Computed values

* cubic C [#227], substitutional fluorine impurity (F(C)), in the q = +1 charge state: HSE06 (partly with r2SCAN force constants) + T-matrix (remark: not checked against measurements; from a small supercell, whose images affect the defect strongly) resonant frequency of phonon–defect scattering 8.5 THz
* the reaction NH3* + F* → NH2* + HF* on Mo(110): harmonic transition-state theory on rev-vdW-DF2 (remark: this method missed its lab check on barriers) base-10 logarithm of the per-site forward rate constant in s⁻¹ at 200 °C and unit coverages 2.7, base-10 logarithm of the per-site forward rate constant in s⁻¹ at 300 °C and unit coverages 4.3, base-10 logarithm of the per-site forward rate constant in s⁻¹ at 400 °C and unit coverages 5.5, log10 of the site-normalized backward rate constant in s⁻¹ at unit coverages, 300 °C 10.7